Q: What does r²SCAN on r²SCAN+rVV10 geometries give for reacted SiMe3(OMe) (split into C3H9Si (on Si and Ti) and CH3O (on Ti)) on bare TiSi2 (001) substrate (C54 phase) (adsorption density 0.64 nm⁻²) (remark: the thin slab distorts; the surface is metastable, as it has a lower form; other products may be lower)?
A: The work function of the adsorbate-covered surface is 3.47 eV.

Task: estimate the r²SCAN on r²SCAN+rVV10 geometries result for reacted acetic acid (split into C2H3O (on Ta), O (on Ta) and H (on Ta)) on bare θ-TaN(0001), ending in Ta (adsorption density 1.12 nm⁻²) (remark: the surface is metastable, as it has a lower form; other products may be lower).
Answer: work function of the adsorbate-covered surface 4.49 eV

Q: What does r²SCAN on r²SCAN+rVV10 geometries give for reacted NbCl5 (split into Cl2Nb (on W) and 3 × Cl (on W)) on adsorbate-free W(110) (adsorption density 0.88 nm⁻²) (remark: other products may be lower)?
A: The work function of the adsorbate-covered surface is 4.28 eV.